Computed values

Compound & Case & Theory & Remark & Coating-induced work function change [eV] \\
\hline
adsorbate-free Cu(111) surface & ordered monolayer of the thiol C11H24OS (R-SH → RS* + ½ H2, R = 11-hydroxyundecyl), 3.64 molecules per nm², 1 per cell & BEEF-vdW on rev-vdW-DF2 geometries & this kind of calculation missed its lab check; without the metal adatoms that real thiolates bind; such changes were mostly too negative & -1.04 \\